SnTe2 [Fd-3m]; PET-OMat-S (machine-learned potential); V/N: 33.2 Å3/atom
Ni [Fm-3m]; DFT-PBE; net spin moment: 0.65 μB per atom; vs lab value: saturation moment per atom 0.616 μB (extrapolated to 0 K)